Computed values

An Al atom (bonded to 3 O at 1.80 to 1.91 Å, 1 W at 2.65 Å and 1 Al at 2.81 Å; 2.4 Å into the amorphous Al2O3 from the electrode's outer plane) in a stack of Al2O3 (amorphous) between the (110) faces of two tungsten electrodes was studied in r²SCAN ΔSCF (remark: atoms' shifts narrowly missed their lab check; one small model of the interface; the stack has a lower, rebuilt form; the shift's zero is unsure by a few tenths of an eV; the frozen core made Al's shifts 12% off in test molecules), where its Al 2p binding energy shift relative to the average in amorphous Al2O3 at 3 to 5.5 Å from the metal equals -1.91 eV.
Within transition-state theory on HSE06-D3(BJ)//r²SCAN+rVV10, the reaction O-[C6H11]* + MoCl5 → O-MoCl4* + [C6H11]Cl at a full inhibitor layer of 3-hexyne (bound by hexyne + H* → C6H11*; 2.7 per nm²), less one molecule per cell, on amorphous MoO3 with 4.1 OH per nm² (a model of molybdenum's native oxide) (1.46 nm² cell, gas at 10 Pa) (remark: not checked against measurements; from a constrained structure, not a true saddle; one patch of a glass that a learned potential made; with estimated vibrations) is found to have a lg(k/s⁻¹) for the reaction starting from the adsorbed state, 400 °C of 0.4.